Calculated properties

YScInN3 (space group I4mm) by DFT (PBE) -> Debye temperature derived from elastic moduli 568.3 K
Hf$_{3}$NbN$_{4}$ (space group Cmmm, #65) by DFT (PBEsol) -> Debye temperature derived from elastic moduli 541.8 K
R8 Si (space group R-3) by DFT-LDA (remark: doubtful) -> Debye temperature derived from elastic moduli 612.9 K; vs observed: Si (Fd-3m): Debye temperature = 640 K (bulk value)
Li$_{2}$BiPF$_{12}$ (space group P-1, #2) by DFT (PBEsol) -> Debye temperature derived from elastic moduli 281.2 K
Ru2CoSn (space group Fm-3m) by DFT (PBEsol) -> Debye temperature derived from elastic moduli 357.2 K
Ga6P5As (space group C222) by GFN1-xTB (tight binding) -> Debye temperature derived from elastic moduli 358.6 K
RuFeS4 (space group P2/m) by WC -> Debye temperature derived from elastic moduli 639.0 K
B$_{3}$Al$_{2}$Sb$_{5}$ (space group Imm2, #44) by SevenNet-0 (machine-learned potential) -> Debye temperature derived from elastic moduli 274.7 K
HfGeSi$_{4}$N$_{8}$ (space group Pm, #6) by GFN1-xTB (tight binding) -> Debye temperature derived from elastic moduli 433.8 K
ScGaAl2O6 (space group R3) by DFT (PBE) -> Debye temperature derived from elastic moduli 733.2 K
ordered AlP$_{0.4}$As$_{0.6}$ (space group Imm2, #44) by GFN1-xTB (tight binding) -> Debye temperature derived from elastic moduli 376.1 K
K2TaBiO6 (space group P4/mmm) by DFT (PBEsol) -> Debye temperature derived from elastic moduli 521.6 K